Simulation summary

Ti4TaAl2C3 (space group R3m), Cl substituting for C (site 3 of 3), 1 in 12; DFT-r2SCAN; substitution energy 1.53 eV
U2CuAuSn2 (space group #187); PBEsol+SOC; density of states within about 0.4 eV of the Fermi level 1.564 states/eV per atom; largest spin moment on one atom 2.070 μB; largest orbital moment on one atom, in size 1.112 μB
YCuBC (space group #129); HISS; density of states within about 0.2 eV of the Fermi level 0.184 states/eV per atom
orthorhombic LaYO3 (space group Pnma), (001) surface, 5.8 Å film; HISS; electron affinity 1.73 eV